First-principles data

HSE06 hybrid DFT predicts that MgBePo2 [P-4m2, No. 115] has a theoretical band-gap energy of 1.72 eV. DFT (PBEsol) gives Hf3IrAu2Al3 [P-62m, No. 189] a theoretical band-gap energy of 0.00 eV. HSE06 hybrid DFT predicts that the (010) MgCu2SiSe3Te surface [Cm, No. 8] (thickness t = 12.2 Å) has a theoretical band-gap energy of 2.50 eV. HSE06+D3(BJ) predicts that a freestanding sheet of TaWS3Se [Cm, No. 8] (3 ML) has a theoretical band-gap energy of 0.00 eV. r2SCAN+rVV10 predicts that the (010) surface of alpha-PbO2 [Pbcn] (8.9 Å film) has a theoretical band-gap energy of 0.60 eV. In the lab, bulk PbO2 (β, P42/mnm) shows an optical gap of 1.7 eV. rev-vdW-DF2 predicts that CaHgBr2 [R-3m, No. 166] has a theoretical band-gap energy of 2.93 eV. HSE06 hybrid DFT gives the (100) surface of Hg3ZnSe4 [I-42m] (9.0 Å film) a theoretical band-gap energy of 1.55 eV. HSE06 hybrid DFT gives Ti2Mo5 [R-3m, No. 166] a theoretical band-gap energy of 0.00 eV.